First-principles data

Task: estimate the r2SCAN+rVV10 result for PtSeTe [P3m1] (at a pressure of 1.5 GPa).
Answer: lowest optical phonon at the zone centre (negative if imaginary) 130.4 cm⁻¹

Task: estimate the PBEsol result for Cd3ZnS4 [P-43m] (+1% biaxial strain parallel to (001)).
Answer: lowest optical phonon at the zone centre (negative if imaginary) 53.77 cm⁻¹

Task: estimate the PBEsol result for NiAg [R-3m] (uniaxial [0001] strain of +0.5%).
Answer: lowest optical phonon at the zone centre (negative if imaginary) 111.4 cm⁻¹

Task: estimate the EAM (force field) result for NiAgAl2 [R3m] (remark: doubtful: it relaxed to a cell whose proportions differ from the given one's by over 8%).
Answer: lowest optical phonon at the zone centre (negative if imaginary) 73.45 cm⁻¹